Simulation summary

Calculations on the elementary step CH2C* + * → CH2* + C* on Ru(10-15) with rev-vdW-DF2 yield a C-C distance in the transition state (breaking bond) of 2.25 Å, a magnitude of the transition state's imaginary frequency (rigid slab) of 304 cm-1, a net Bader charge on the adsorbate in the transition state of -0.90 e and a zero-point correction to the forward barrier of -0.08 eV. With rev-vdW-DF2, we obtain for the dissociation step *CHCCHC → *CCHC + *CH on the (111) facet of Ir (remark: a much lower path may exist) a C-C distance in the transition state (breaking bond) of 2.36 Å, a magnitude of the transition state's imaginary frequency (rigid slab) of 211 cm-1, a net Bader charge on the adsorbate in the transition state of -0.85 e and a zero-point correction to the forward barrier of -0.06 eV. With rev-vdW-DF2, we obtain for the dissociation step *CH2C(O)CHCCH → *CH2C(O)CHC + *CH on the (110) facet of Mo a C-C distance in the transition state (breaking bond) of 2.08 Å, a magnitude of the transition state's imaginary frequency (rigid slab) of 389 cm-1, a net Bader charge on the adsorbate in the transition state of -2.44 e and a zero-point correction to the forward barrier of -0.10 eV. With rev-vdW-DF2, we obtain for c-C5(ads) → CCCCC(ads) on Rh(111) (ring-C5: a ring of bare carbon atoms) a C-C distance in the transition state (breaking bond) of 2.04 Å, a magnitude of the transition state's imaginary frequency (rigid slab) of 342 cm-1, a net Bader charge on the adsorbate in the transition state of -1.02 e and a zero-point correction to the forward barrier of -0.04 eV.